Computed values

At the HSE06 level, tetragonal Cd<sub>2</sub>SnSiP<sub>4</sub>(001) surface (I-4) (terminated by a half-occupied layer of P, with CdSn beneath, from the bulk band edges) shows an ionization potential of 5.8 eV.
According to r2SCAN, the (100) surface of CuBS2 (P21) (ending in S over Cu, from the bulk band edges) has an ionization potential of 5.5 eV.
At the HSE06 level, anti-K2NiF4-type Ca<sub>4</sub>As<sub>2</sub>O(001) surface (Ca-terminated, with As beneath, from the bulk band edges) shows an ionization potential of 4.0 eV.
According to HSE06, rhombohedral GaRhO<sub>3</sub>(10-14) surface (R-3) (O-terminated, with 2 O beneath, from the bulk band edges) has an ionization potential of 7.5 eV.
According to r²SCAN+rVV10, the (10-1) surface of Sn2Se3S (P-1) (ending in 2 Se (out of Sn2Se3) over Sn2Se (out of Sn2Se3) and S, from the bulk band edges) has an ionization potential of 6.7 eV.
According to r2SCAN, orthorhombic La<sub>2</sub>ZrS<sub>5</sub>(001) surface (Pnma) (terminated by 3 S, with S, Zr, La<sub>2</sub>S, La<sub>2</sub>S, Zr, S, 3 S and 2 S beneath, from the bulk band edges) has an ionization potential of 5.9 eV.
At the r2SCAN level, monoclinic Pb<sub>2</sub>MoO<sub>5</sub>(11-1) surface (C2/m) (Pb-terminated, with O beneath, from the bulk band edges) shows an ionization potential of 5.6 eV.
According to r²SCAN+rVV10, rhombohedral Bi<sub>2</sub>SeS<sub>2</sub>(0001) surface (R-3m) (S-terminated, with Bi beneath, from the bulk band edges) has an ionization potential of 6.3 eV.